Calculations on Sn at the Σ5 (310)[001] symmetric tilt grain boundary of Rh (fcc) (substituting for Rh, 1.09 solute atoms per nm²) with r²SCAN yield a nearest-neighbor Sn-Rh distance (shortest) of 2.72 Å, a Bader charge of the Sn solute of 0.84 e and an expansion normal to the boundary relative to the clean boundary of 0.05 Å.